DFT-r2SCAN predicts that Au$_{7}$Li$_{16}$Na$_{6}$ (Fm$\bar{3}$m, No. 225) has a bulk elastic modulus of 28 GPa. DFT-r2SCAN predicts that Sr12Bi11Cu12CmS36 (Pm) has a bulk elastic modulus of 52 GPa. DFT-r2SCAN gives InPt$_{4}$Tm (F$\bar{4}$3m, No. 216) a bulk elastic modulus of 184 GPa. DFT-PBEsol predicts that CsBC$_{7}$ (P6$_{3}$/mmc, No. 194) has a bulk elastic modulus of 100 GPa. DFT-r2SCAN predicts that Ga$_{3}$MoTi$_{5}$ (P6$_{3}$/mcm, No. 193) has a bulk elastic modulus of 134 GPa. r²SCAN+rVV10 predicts that KCr2Te4 (Pmmn) has a bulk elastic modulus of 27 GPa. r²SCAN+rVV10 predicts that V$_{2}$Ni$_{2}$O$_{7}$ (P$\bar{3}$, No. 147) has a bulk elastic modulus of 94 GPa. DFT-r2SCAN gives AlTaO4 (Cmmm) a bulk elastic modulus of 238 GPa. r²SCAN+rVV10 predicts that Ga4SbAs3 (P-43m) has a bulk elastic modulus of 69 GPa. DFT-r2SCAN gives Ti$_{3}$N (P6$_{3}$22, No. 182) a bulk elastic modulus of 169 GPa. r²SCAN+rVV10 predicts that Bi$_{2}$Ba$_{5}$O$_{2}$ (Pnma, No. 62) has a bulk elastic modulus of 37 GPa. r²SCAN+U gives Mn$_{17}$O$_{32}$As$_{6}$ (P$\bar{1}$, No. 2) a bulk elastic modulus of 125 GPa.